With PBEsol, we obtain for Hf2Nb3V3S12 (P1) a bulk modulus of 64 GPa.
Calculations on CrSrF₆ (#149) (cell parameters taken from SrMoF₆) with PET-OMat-S (machine-learned potential) yield a lowest optical phonon at the zone centre (negative if imaginary) of 68.44 cm⁻¹.